DFT results

ZnMgO$_{2}$ (#115), +1.5% biaxial strain in the (001) plane; rigid-ion Morse (force field); volume: 11.9 Å³/atom
NaGe$_{5}$ (#113), +1% uniaxial strain along [110]; r²SCAN; volume: 20.8 Å³/atom
InAlP2 (P-4m2); r²SCAN; volume: 23.0 Å³/atom
GaAl$_{2}$As$_{3}$ (#119); GFN1-xTB (tight binding); volume: 22.4 Å³/atom